Calculated properties

MgSn5Se6 [Cmm2]
functional: PET-MAD-S 1.6 (machine-learned potential)
remark: without LO-TO splitting
highest Γ-point phonon frequency: 285 cm^-1